According to DFT-HSE06, the complex formed by Mg incorporated on the Al sublattice and Hf incorporated on the Al sublattice (Mg(Al)–Hf(Al)) in AlN (charge +1, spin 1/2, about Cs symmetry, nucleus: Al with 4 N at 1.87 to 1.91 Å, 1.91 Å from the atom with the most spin) (remark: the isotropic part lacks core polarization) has a smallest-magnitude principal component of A(²⁷Al) of -24.9 MHz, an intermediate-magnitude principal component of A(²⁷Al) of -27.6 MHz and a ²⁷Al principal hyperfine constant A_ii (largest in magnitude) of -28.6 MHz.

At the r2SCAN on r2SCAN+rVV10 geometries level, the reaction Ga-O + H2S → Ga-SH + H-O of one molecule with one Ga-O bond in glassy Ga2O3 (for one 1.91 Å Ga–O bond chosen for its low-energy transition state, attacked Ga coordinated by 5 O, leaving O by 3 Ga, Ga–O–Ga angles 120° and 121° to that bond) (remark: the same calculation in r2SCAN+rVV10 missed its lab check on reaction energies; a learned potential made the glass; other bonds change too; the search is unsure in glasses with a metal; the attacked bond doesn't fully break) shows a reaction energy relative to the gas-phase molecule and the pristine glass (negative = exothermic) of 0.85 eV.

At the HISS level, a regular Al-O bond near the interface of amorphous Al2O3 on SnO(001) (0.4 Å into the amorphous Al2O3 from interface 1, total charge 0, reaction: Al-O + H2 → Al-H + H-O) (remark: one path at one site in one model; an end point may not be fully relaxed; may include a change elsewhere in the stack; the products have a lower arrangement; not checked against measurements) shows a final-state energy, E_FS, with the bare neutral site and H2 in the gas phase as the energy zero of 1.02 eV.

According to PW6B95-D3(BJ)//ωB97X-D3(BJ), the gas-phase protolysis Mo(CH2CHCH2)4 + HCl → Mo(CH2CHCH2)3Cl + CH3CHCH2 (remark: the same calculation in ωB97M-V missed its lab check on activation energies) has a H(TS) − ΣH(isolated starting reactants) at 298 K for step 2 of 2 on the singlet path of 65.4 kJ mol⁻¹.

According to rev-vdW-DF2 on r2SCAN+rVV10 geometries, the reaction La-O + HBr → La-Br + H-O of one molecule with one La-O bond in amorphous La2O3 (at one 2.46 Å bond picked as typical, with the attacked La bonded to 7 O, and the leaving O to 4 La at angles of 104°, 106° and 135° to the bond) (remark: the same calculation in r2SCAN+rVV10 missed its lab check on reaction energies; a learned potential made the glass; other bonds change too; the search is unsure in glasses with a metal; the molecule falls apart with no barrier; the attacked bond doesn't fully break; includes a lasting rearrangement of the glass) has a reaction energy relative to the gas-phase molecule and the pristine glass (negative = exothermic) of -0.96 eV.

At the rev-vdW-DF2 level, a cluster of 6 Pd atoms on a MoTe2 monolayer (prior to any reaction with the substrate) (remark: the same calculation in r2SCAN+rVV10 missed its lab check) shows an energy difference between heaped or upright and flat-lying structures (former minus latter) of 0.05 eV.

At the r2SCAN+rVV10 level, the ligand transfer F* + Htfac → tfac* + HF (tfac = trifluoroacetylacetonate), which hands tfac to a top Si atom (originally bonded to 3 O and 1 F) on low-cristobalite SiO2(101) with 4.9 F per nm² (lateral cell area of 1.63 nm²) shows a Bader charge of the reacting Si atom in the activated complex of 3.37 e, a Bader charge of the reacting F atom in the activated complex of -0.80 e and a Bader charge of the reacting H atom in the activated complex of 0.70 e.

According to PBE0-D3(BJ) on r2SCAN+rVV10 geometries, one N2 molecule in amorphous Si44O66 (SiOₓ, x = 1.5) (min.-energy site, 1 cell, d(center–nearest atom) = 3.29 Å in pristine glass, min. contact d(N···O) = 3.18 Å) (remark: not checked against measurements; the glass is a bond-switching model) has a solution energy E_sol (gas-phase reference, negative = bound) of -0.33 eV.

At the DD-r2SCAN level, the complex formed by a vacant Si site and S incorporated on the C sublattice (Va(Si)–S(C)) in 4H-SiC (space group #186) (on a hexagonal Si lattice site and a quasi-cubic C lattice site, total spin moment 1 μB in the +1 charge state and 2 μB in the 0 charge state) (remark: the spin is unsure; may be a broken-symmetry spin state; such values missed their lab check) shows a relaxation energy in charge state +1, from the equilibrium geometry of charge state 0 of 0.41 eV, a Huang–Rhys factor S for relaxation in charge state +1 from the geometry of charge state 0 of 6.3, a ħω_eff, charge state q = +1, along the +1/0 configuration coordinate of 59 meV, a relaxation energy in charge state 0, from the equilibrium geometry of charge state +1 of 0.33 eV, a Huang–Rhys factor S for relaxation in charge state 0 from the geometry of charge state +1 of 5.1 and a ħω_eff, charge state q = 0, along the +1/0 configuration coordinate of 55 meV.

At the rev-vdW-DF2 level, an ordered monolayer of the alcohol C12H26O (R-OH → RO* + ½ H2, R = dodecyl) on bare Ag(111) (3.97 molecules per nm², 2 per cell) (remark: this kind of calculation missed its lab check; such tilts were far too large) shows a mean chain tilt from the substrate normal of 45 deg.

At the LAK on r2SCAN geometries level, SiGe (space group F-43m) doped with Cd to 1.5×10²¹ cm⁻³ (6.25% substitution of Si) (non-SOC calculation, ordered alloy host at its undoped r2SCAN lattice constants, periodic neutral impurity array) (remark: not checked against measurements; its carriers are neither clearly free nor bound) shows a L-valley offset from the conduction band edge in the undoped material of 0.450 eV.

According to DFT-HSE06, Ba incorporated on the C sublattice (Ba(C)) in Si2CN4 (space group #41) (remark: this charge state isn't settled) has a closest barium–nitrogen distance, charge state +1 of 2.67 angstrom, a Ba displacement from the ideal lattice site, charge state +1 of 2.04 angstrom, a closest barium–nitrogen distance, charge state -1 of 2.46 angstrom, a Ba displacement from the ideal lattice site, charge state -1 of 1.90 angstrom, a closest barium–nitrogen distance, charge state -2 of 2.27 angstrom and a Ba displacement from the ideal lattice site, charge state -2 of 1.71 angstrom.

At the rev-vdW-DF2 level, SiH3N(CH3)2 adsorbed on Si-terminated Mo3Si(110) precovered with 5.9 I per nm² (1.35 nm² cell) shows an internal C-N bond length of the adsorbate of 1.46 angstrom, an internal N-Si bond length of the adsorbate of 1.74 angstrom and a maximum Si–H bond distance in the adsorbate of 1.50 angstrom.

According to RPBE//rev-vdW-DF2, Al/Ru-terminated RuAl(110): AlH(N(CH3)2)* -> AlH* + N(CH3)2* (remark: this method puts whole depositions too far uphill) has a ΔE_rxn (species adsorbed separately) of 1.37 eV.

According to PBEsol on r2SCAN geometries, Ge incorporated on the Zr sublattice (Ge(Zr)) in ZrSi2 (space group #63) (remark: not checked against measurements) has a heat of solution of germanium (references: bulk Ge and bulk Zr) of 4.34 eV.

At the transition-state theory on RPBE-D3(0) on r2SCAN+rVV10 geometries level, one Ar guest atom on free-standing monolayer 1H-WSe2 with a top-and-bottom pair of V_Se (closest possible) (remark: not checked against measurements; bonds of the sheet break open; new bonds form within the sheet; rough, by a factor of ten or more; no tunnelling) shows a per-pore rate of crossing the membrane barrier as log₁₀(r/s⁻¹), from the free gas at 25 °C and 1 bar of -98.4 and a per-pore rate of crossing the membrane barrier as log₁₀(r/s⁻¹), from the free gas at 400 °C and 1 bar of -40.1.